{"compound": "a single W adatom on Ta(110) with Ge in a quarter of its top layer", "method": "r2SCAN+rVV10", "remark": "not checked against measurements; the adatom is metastable, as it's lower once it enters or rearranges the surface; it may sink or react before it hops; the clean slab's structure differs between functionals; the added element's arrangement is assumed", "energy barrier for the exchange mechanism with a surface atom [eV]": 0.600}
{"compound": "a single Zn adatom on Au(100)", "method": "r2SCAN+rVV10", "remark": "this method missed its lab check on barriers; a lower route may have been missed", "energy barrier for the exchange mechanism with a surface atom [eV]": 0.267}
{"compound": "single Mo adatom on the Al(111) surface whose outermost layer is one-quarter Mg", "method": "r2SCAN+rVV10", "remark": "not checked against measurements; the adatom is metastable, as it's lower once it enters or rearranges the surface; a lower route may have been missed; functionals disagree on its spin; the added element's arrangement is assumed", "energy barrier for the exchange mechanism with a surface atom [eV]": 0.555}